DFT results

hybrid DFT (HSE06) predicts that tetragonal (P42/nmc) HfO2 doped with 3.12 at.% Ce (cation basis) (zero pressure, one Hf31CeO64 SQS) (remark: not checked against measurements) has a calculated band gap (counting any defect levels) of 4.42 eV.